Simulation summary

InP in F-43m, ordered alloy with Si on 1 of 8 In sites, neutral In7SiP8 cell of symmetry F-43m, in tension along [111], other stresses relaxed / DFT-r2SCAN / interatomic distance of the most elongated Si-P neighbor pair at 0% strain in tension 2.354 Å / interatomic distance of the most elongated Si-P neighbor pair at 1% strain in tension 2.363 Å / interatomic distance of the most elongated Si-P neighbor pair at 2.5% strain in tension 2.377 Å / interatomic distance of the most elongated Si-P neighbor pair at 5% strain in tension 2.416 Å / interatomic distance of the most elongated Si-P neighbor pair at 7.5% strain in tension 2.465 Å / interatomic distance of the most elongated Si-P neighbor pair at 10% strain in tension 2.534 Å